{"formula": "amorphous InGaZnO4 of low density (5.24 g/cm³)", "case": "Ga atom (bonded to 5 O at 1.88 to 2.09 Å), defect-free, quenched sample 1", "xc": "r²SCAN", "remark": "such values missed their lab check; a learned potential made the glass; the sign means little, as η is near 1", "gallium-71 quadrupolar coupling C_Q [MHz]": 26.0, "asymmetry parameter η of the electric field gradient tensor": 0.93}
{"formula": "amorphous In-Ga-Zn-O (In:Ga:Zn = 1:2:1)", "case": "Ga atom (bonded to 4 O; 3.84 Å from the defect) at interstitial H (charge -1; as H on metal; nearest metals Zn at 1.6 Å, In at 1.9 Å, Ga at 2.8 Å, In at 2.9 Å and In at 2.9 Å)", "xc": "HSE06 on r²SCAN geometries", "remark": "such values missed their lab check; a learned potential made the glass; usually not the lowest form at this charge", "gallium-71 quadrupolar coupling C_Q [MHz]": 18.6}
{"formula": "amorphous In-Ga-Zn oxide (In:Ga:Zn = 1:3:2)", "case": "Ga atom (bonded to 5 O at 1.85 to 2.07 Å), defect-free, quenched sample 4", "xc": "HSE06 on r²SCAN geometries", "remark": "such values missed their lab check; a learned potential made the glass", "gallium-71 quadrupolar coupling C_Q [MHz]": -16.2}
{"formula": "a-Ga2O3", "case": "Ga atom (bonded to 4 O; to 5 O without the defect; 3.68 Å from the defect) at interstitial H (charge -1; as a hydroxyl; nearest metals Ga at 2.0 Å, Ga at 2.5 Å, Ga at 2.5 Å, Ga at 3.1 Å and Ga at 3.7 Å)", "xc": "r²SCAN", "remark": "such values missed their lab check; a learned potential made the glass; metals trap two of the electrons, and in HSE06 such forms are almost never as stable as charge +1", "gallium-71 quadrupolar coupling C_Q [MHz]": 19.1, "asymmetry parameter η of the electric field gradient tensor": 0.34}
{"formula": "amorphous In-Ga-Zn-O (In:Ga:Zn = 4:2:3)", "case": "Ga atom (bonded to 4 O at 1.82 to 1.85 Å), pristine structure from quench run 1", "xc": "r²SCAN", "remark": "such values missed their lab check; a learned potential made the glass", "gallium-71 quadrupolar coupling C_Q [MHz]": -7.4, "asymmetry parameter η of the electric field gradient tensor": 0.12}
{"formula": "amorphous In-Ga-Zn-O (In:Ga:Zn = 1:4:1)", "case": "Ga atom (bonded to 5 O at 1.87 to 2.15 Å), pristine structure from quench run 1", "xc": "HSE06 on r²SCAN geometries", "remark": "such values missed their lab check; a learned potential made the glass", "gallium-71 quadrupolar coupling C_Q [MHz]": 15.1}